Calculated properties

DFT-HSE06 run on ordered Ba0.5Ca0.5AuP (space group P-3m1) (remark: without LO-TO splitting) finished: highest phonon wavenumber at q = 0 (without LO–TO splitting) = 219 1/cm
r2SCAN+D3(BJ)-ATM run on ordered Sr0.5Ca0.5O (space group Pnma) finished: reciprocal of the direction-averaged inverse hole effective mass = 1.383 mₑ